According to r²SCAN + spin-orbit coupling, KCd2GaO4 [I-42m] has a valence spin splitting of 0.00 meV and a conduction spin splitting of 0.00 meV.
According to r²SCAN, La<sub>2</sub>RhIrIn<sub>4</sub> [#38] has a colour CIELAB (L*) of 76, a colour CIELAB (a*) of 0.00, a colour CIELAB (b*) of 0.00 and a colour CIELAB (C*) of 1.
At the r²SCAN level, Ti2W7 [P-3m1] shows a shear modulus of 90.7 GPa, a Young's modulus of 244 GPa, a Poisson ratio of 0.35, a density of 16.1 g/cm³, a hydrostatic bulk modulus of 265 GPa and a universal anisotropy index of 0.24.
According to r²SCAN, TaIrGa [P-62m] has a volume of 15 Å³ per atom.
At the r²SCAN level, La2YAg2Al7 [R-3m] shows a bulk modulus of 82 GPa.
At the r²SCAN+rVV10 level, C3H7NO5 [P21/c] shows a mean electron effective mass of 3.90 electron masses.
According to r²SCAN+rVV10, AsO<sub>2</sub> [#2] has a mean electron effective mass of 1.10 electron masses.
At the r²SCAN level, K<sub>5</sub>WO<sub>6</sub> [#12] shows a site moments (W) of -0.04 μB.
At the r²SCAN level, TaCu<sub>3</sub>Zn<sub>2</sub> [#123] shows a unscreened plasma energy of free electrons of 6.61 eV, a least unscreened plasma energy over polarisations of 4.75 eV, a lowest plasmon of 14.69 eV, a plasmonic quality −ε1/ε2 at 633 nm of 1.7, a sunlight absorbed by an opaque piece of 28 % and a daylight through a 10 nm film of 54 %.
According to r²SCAN+rVV10, NaAu(CN<sub>3</sub>S<sub>2</sub>)<sub>2</sub>·3H<sub>2</sub>O [#2] has an elastic constant (C11) of 24.6 GPa, an elastic constant (C12) of 8.4 GPa, an elastic constant (C13) of 8.7 GPa, an elastic constant (C22) of 36.8 GPa, an elastic constant (C23) of 19.3 GPa and an elastic constant (C33) of 50.2 GPa.
At the r²SCAN level, YNi<sub>5</sub>Zn<sub>7</sub> [#44] shows a unscreened plasma energy of free electrons of 4.43 eV, a least unscreened plasma energy over polarisations of 3.07 eV, a lowest plasmon of 13.47 eV, a plasmonic quality −ε1/ε2 at 633 nm of 0.39, a sunlight absorbed by an opaque piece of 34 % and a daylight through a 10 nm film of 25 %.
At the HSE level, KPdCl3 [C2/m] shows a theoretical least direct gap of 3.13 eV and a theoretical band gap with spin-orbit coupling of 3.04 eV.
According to r²SCAN+rVV10 shifted to the HSE06 gap, Ba<sub>3</sub>Sb<sub>2</sub> [#164] has a refractive index at long wavelengths of 2.96, an electronic permittivity of 8.75, a refractive index at 589 nm of 3.25, a birefringence at long wavelengths of 0.111, a birefringence at 589 nm of 0.101 and an onset of direct absorption at 1 per μm of 1.14 eV.
At the r²SCAN level, YMg<sub>3</sub>Cu [#65] (remark: metallic, and in good metals electrons carry most of the heat) shows a bulk over shear modulus of 1.98, a longitudinal sound speed of 5.05 km/s, a transverse sound speed of 2.78 km/s, a mean sound speed of 3.10 km/s, a Debye temperature of 330 K and a minimum lattice thermal conductivity of 0.76 W/(m K).
According to r²SCAN, BaPd<sub>2</sub>Au<sub>10</sub> [#69] has a reflectance (450 nm) of 48 %, a reflectance (550 nm) of 53 %, a reflectance (633 nm) of 57 % and a reflectance (650 nm) of 58 %.
At the r²SCAN level, HfV<sub>2</sub>Pd<sub>9</sub> [#123] shows a theoretical band gap of 0.0 eV.
At the r²SCAN level, Ca<sub>3</sub>Ir<sub>4</sub>In<sub>7</sub> [#12] shows a nearest neighbours (Ir–In) of 2.66 Å and a nearest neighbours (Ca–Ir) of 3.13 Å.
At the HSE level, Rb3Tl3CoF8 [R-3m] shows a theoretical band gap of 3.7 eV.
At the r²SCAN+rVV10 level, Cs2CuSbBr6 [Fm-3m] shows an electron density of states mass of 0.70 m_e, an effective density of conduction states at 300 K of 1.5e+19 per cm³, a distance to the next conduction band of 2.24 eV, a hole mass of 0.38 m_e, a hole density of states mass of 1.1 m_e and an effective density of valence states at 300 K of 2.7e+19 per cm³.
According to r²SCAN+U+rVV10, Mn<sub>3</sub>In<sub>2</sub>F<sub>8</sub> [#12] has a shear modulus of 6.8 GPa, a Young's modulus of 18.4 GPa, a Poisson ratio of 0.35, a density of 3.91 g/cm³, a hydrostatic bulk modulus of 16.7 GPa and a universal anisotropy index of 5.4.
At the r²SCAN level, Li<sub>2</sub>O<sub>2</sub> [#62] shows an elastic constant (C44) of 22.8 GPa, an elastic constant (C55) of 66.1 GPa and an elastic constant (C66) of 22.9 GPa.
According to r²SCAN, CoIrPt2 [R3m] has a volume of 14 Å³ per atom.
According to r²SCAN, SrScBS<sub>4</sub> [#11] has a field gradient Vzz (Sr) of -3.01 ×10²¹ V/m², a field gradient's asymmetry (Sr) of 0.84, a quadrupole coupling size (Sr) of 22.2 MHz, a highest NQR line (Sr) of 3.48 MHz, a field gradient Vzz (Sc) of 3.28 ×10²¹ V/m² and a field gradient's asymmetry (Sc) of 0.80.
According to r²SCAN, Ca<sub>2</sub>GaSn<sub>2</sub> [#12] has a states at the Fermi level of 0.36 per eV per atom.
At the r²SCAN+rVV10 level, Li4Sr3Sb4 [Immm] shows a states at the Fermi level per eV per atom of its element (Sr 4d) of 0.085, a states at the Fermi level per eV per atom of its element (Sb 5s) of 0.010 and a states at the Fermi level per eV per atom of its element (Sb 5p) of 0.18.
At the r²SCAN level, La<sub>2</sub>MgPt<sub>4</sub>Sn<sub>3</sub> [#115] shows a quadrupole coupling size (Mg) of 4.87 MHz and a highest NQR line (Mg) of 1.46 MHz.
According to r²SCAN, La4RhIr2 [C2/m] has a permittivity at 633 nm (ε1) of 4.4 and a permittivity at 633 nm (ε2) of 16.
At the r²SCAN level, Pd9Sn2Te [P4/mmm] (remark: metallic, and in good metals electrons carry most of the heat) shows a bulk over shear modulus of 3.51, a longitudinal sound speed of 4.38 km/s, a transverse sound speed of 1.99 km/s, a mean sound speed of 2.24 km/s, a Debye temperature of 264 K and a minimum lattice thermal conductivity of 0.72 W/(m K).
According to r²SCAN, Y<sub>3</sub>Mg<sub>2</sub>C [#65] has a mean Bader basin volume (Y) of 21.0 Å³, a mean Bader basin volume (Mg) of 29.4 Å³ and a mean Bader basin volume (C) of 21.0 Å³.
At the r²SCAN level, FeAlAm<sub>3</sub>S<sub>7</sub> [#173] shows an electrons per atom (filled shells, Fe 3d) of 6.2, a band centre from the Fermi level (filled shells, Fe 3d) of -4.27 eV, an electrons per atom (filled shells, Al 3p) of 1.6, an electrons per atom (filled shells, Am 6d) of 1.9, an electrons per atom (filled shells, Am 5f) of 6.4 and a band centre from the Fermi level (filled shells, Am 5f) of -0.77 eV.
At the r²SCAN level, PtAuF<sub>6</sub> [#2] shows a bulk over shear modulus of 3.05, a longitudinal sound speed of 2.64 km/s, a transverse sound speed of 1.26 km/s, a mean sound speed of 1.42 km/s, a Debye temperature of 176 K and a minimum lattice thermal conductivity of 0.50 W/(m K).
At the r²SCAN + spin-orbit coupling level, LiTaTeO<sub>6</sub> [#146] shows a r2SCAN gap with the coupling of 3.24 eV.